Calculated properties

interstitial O near the interface of HfO2 on Ge(001), 1.1 Å into the Ge from interface 1, the upper (001) face of Ge against HfO2, bonded to 2 Ge at charge +2, bonded to 1 Ge + 1 Hf at charge -2 | TASK (remark: one site in one model; one charge is only metastable; includes a wider rearrangement of the stack; its rebonding leaves an atom further out short of a bond; not converged with the cell's size; its depth differs with its charge; the same calculation in HSE06 missed its lab check) | thermodynamic charge-state transition energy (0/-1) from the top of the germanium valence band 1.84 eV | thermodynamic charge-state transition energy (0/-2) from the top of the germanium valence band 1.13 eV
monoclinic HfO2 (P21/c), F on O's site next to Mg on Hf's site, charge 0, spin 1/2, on the O site with 3 Hf at a mean 2.08 Å, about C1 symmetry, nucleus: Mg with 1 F at 2.07 Å and 6 O at 2.13 to 2.40 Å, part of the defect, 2.17 Å from the atom with the most spin | DD-PBE0 on HSE06 geometries (remark: this charge is never the stable one) | ²⁵Mg quadrupolar coupling constant CQ -4.82 MHz | net spin within the atom's Voronoi cell -0.003 electrons